{"compound": "TaTi3Mo4", "space_group": "Pmmm", "method": "PET-OMat-S (machine-learned potential)", "volume per atom [Å3/atom]": 16.1}
{"compound": "trigonal MgSrPCl", "space_group": "P3m1", "method": "PET-OMAD-S+D3(BJ) (machine-learned potential)", "volume per atom [Å3/atom]": 25.2}
{"compound": "rock salt HfC", "space_group": "Fm-3m", "method": "r2SCAN", "volume per atom [Å3/atom]": 12.5}
{"compound": "hexagonal ZrSc3", "space_group": "P-6m2", "method": "HSE06", "volume per atom [Å3/atom]": 24.7}